compound & symmetry & system & functional & result \\
\hline
Ca3 Si4 Zn2 (010) & C2/m & 6.1 Å film & HSE12s & theoretical band gap 0.0 eV \\
Zr4AsN2S & P-6m2 & (11-20) surface, 5.1 Å film & r2SCAN & mean distance to the nearest neighbour 2.313 Å; distance between the film's outermost nuclei 4.203 Å; shortest distance between two atoms 2.150 Å \\
Hf1 N4 Nb1 Ta2 (11-20) & P3m1 & 4.5 Å film & r2SCAN & work function 4.0 eV \\
BiTe2Br4 & P-1 & sheet, 1 layer & HSE06+D3 & theoretical smallest direct gap 1.606 eV \\